Computed values

Pb7SSe5Te (space group R3m) by r2SCAN meta-GGA -> formation energy -0.7 eV/atom
Mn3P (space group Cmcm), under uniaxial strain of -1.6% in the [010] direction by MACE-MPA-0 (machine-learned potential) -> elastic strain energy 2.164 meV/atom, uniaxial normal stress (compression negative) -3.755 GPa
C32H22Br2O2 (space group P-1), 2 GPa by r2SCAN+D3(BJ) (remark: doubtful) -> harmonic average of the effective mass of holes over crystal directions 1.102 m_0
CoAuAl (space group F-43m) by PET-OMat-S (machine-learned potential) (remark: not the ground state) -> lowest zone-centre optic mode frequency (negative when imaginary) 165.2 cm-1